DFT results

Zr₃Zn₅ (space group Cmmm, orthorhombic)
functional: r2SCAN meta-GGA
enthalpy of formation: -0.26 eV per atom

Ca₂Mg₃Ga₂ (space group C2/m, monoclinic)
functional: r2SCAN meta-GGA
enthalpy of formation: -0.31 eV per atom